{"formula": "Ti2CN", "sg": "R-3m", "case": "B_C, 1/7 substitution", "xc": "vdW-DF-cx", "DOS within ~0.4 eV of E_F [states/eV per atom]": 0.299}
{"formula": "Pb2GeSi", "sg": "Pmm2", "xc": "LDA", "DOS within ~0.4 eV of E_F [states/eV per atom]": 0.362}
{"formula": "GaAlNAs", "sg": "Pm", "xc": "PBE", "DOS within ~0.4 eV of E_F [states/eV per atom]": 0.050}
{"formula": "ScVBr6", "sg": "P-31m", "xc": "rVV10", "remark": "doubtful", "DOS within ~0.4 eV of E_F [states/eV per atom]": 0.420, "spin polarisation of the electronic states near the Fermi level [%]": 99.75}
{"formula": "PdGa5", "sg": "I4/mcm", "case": "Co_Pd, 1/4 substitution", "xc": "PBEsol", "remark": "doubtful", "DOS within ~0.4 eV of E_F [states/eV per atom]": 0.272}
{"formula": "PtNiSi", "sg": "P3m1", "case": "V_Si^0 (next to 3 Ni and 4 Pt), 24-atom supercell", "xc": "PBE", "DOS within ~0.4 eV of E_F [states/eV per atom]": 0.449}
{"formula": "Au2CuSn3", "sg": "P-6m2", "xc": "RPBE", "DOS within ~0.4 eV of E_F [states/eV per atom]": 0.329}
{"formula": "Pd7PtGe4Si4", "sg": "Pm", "xc": "PBEsol", "DOS within ~0.4 eV of E_F [states/eV per atom]": 0.276, "mixing energy relative to Pt2GeSi and Pd2GeSi in the Pm structure [meV atom⁻¹]": -3.722}
{"formula": "LaNiSi", "sg": "I41md", "case": "Ni_i^0, 30-atom supercell", "xc": "PBEsol", "DOS within ~0.4 eV of E_F [states/eV per atom]": 0.691}
{"formula": "TaNbW2", "sg": "P2/m", "case": "Zr_Nb, x_Zr = 25%", "xc": "r2SCAN", "DOS within ~0.4 eV of E_F [states/eV per atom]": 0.784}
{"formula": "WMo2VSe8", "sg": "P-6m2", "xc": "PBE", "DOS within ~0.4 eV of E_F [states/eV per atom]": 0.151, "spin polarisation of the electronic states near the Fermi level [%]": -25.10, "maximum local spin moment [μB]": 1.138}
{"formula": "VTaSe4", "sg": "P-6m2", "case": "biaxially strained by -0.8% in the (0001) plane", "xc": "LDA", "DOS within ~0.4 eV of E_F [states/eV per atom]": 0.680, "spin polarisation of the electronic states near the Fermi level [%]": -6.40, "maximum local spin moment [μB]": 0.474}
{"formula": "fcc elemental silver", "case": "Co_Ag, 1/27 substitution", "xc": "WC", "remark": "doubtful", "DOS within ~0.4 eV of E_F [states/eV per atom]": 0.385}
{"formula": "Ta3W3Al2", "sg": "R32", "xc": "AM05", "remark": "doubtful", "DOS within ~0.4 eV of E_F [states/eV per atom]": 0.736}
{"formula": "Si3GeSn2", "sg": "P3m1", "xc": "revTPSS", "DOS within ~0.4 eV of E_F [states/eV per atom]": 0.050}
{"formula": "Cr3Si", "sg": "Pm-3n", "xc": "PBE", "DOS within ~0.4 eV of E_F [states/eV per atom]": 0.678}
{"formula": "TiMo2PtS8", "sg": "P3m1", "case": "V_Mo^0 (site 2 of 2), 36-atom supercell", "xc": "PBE+D3(BJ)", "DOS within ~0.4 eV of E_F [states/eV per atom]": 0.470}
{"formula": "Pd8In2Se", "sg": "P4/mmm", "xc": "LDA", "DOS within ~0.4 eV of E_F [states/eV per atom]": 0.357}
{"formula": "Hf4AgZnAl6", "sg": "C2/m", "xc": "PBE", "DOS within ~0.4 eV of E_F [states/eV per atom]": 0.560}
{"formula": "Al3N2As", "sg": "Imm2", "case": "V_As^0, 30-atom supercell", "xc": "PBE", "DOS within ~0.4 eV of E_F [states/eV per atom]": 0.108}
{"formula": "Al2PBi", "sg": "R-3m", "case": "Hf substituting for Al, under -1.2% of biaxial strain in the (0001) plane, 3.12% Hf", "xc": "PBE", "DOS within ~0.4 eV of E_F [states/eV per atom]": 0.380}
{"formula": "Hf2ZrCN2", "sg": "P3m1", "case": "Mo_Hf (next to 3 C and 3 N), 1/8 substitution", "xc": "PBE", "DOS within ~0.4 eV of E_F [states/eV per atom]": 0.292}
{"formula": "Ga3AsSb2", "sg": "P3m1", "case": "Ge_Sb (site 2 of 2), x_Ge = 25%", "xc": "LDA", "remark": "doubtful", "DOS within ~0.4 eV of E_F [states/eV per atom]": 0.217}
{"formula": "Mg5In", "sg": "P-62m", "case": "In_i^0, 36-atom supercell", "xc": "PBE", "DOS within ~0.4 eV of E_F [states/eV per atom]": 0.358}